DFT results

We ran r2SCAN+rVV10 on the reaction Si-H* + SiH3(NSi2H6) → Si-SiH3* + disilazane on H-terminated Si(100)-(2×1), one H per surface dimer atom (supercell area of 1.18 nm²) and found that its length of the new Si-Si bond in the product is 2.34 Å.
We ran r2SCAN+rVV10 on the reaction SiH3CH3(g) → SiH2CH3* + H* (dissociative adsorption) at the two atoms of one dimer (bare Si and bare Si) on clean Si0.75Ge0.25(001)-2×1 (2.41 nm² cell) (remark: one random arrangement of the alloy) and found that its length of the new Si-Si bond in the product is 2.34 Å and its length of the new H-Si bond in the product is 1.49 Å.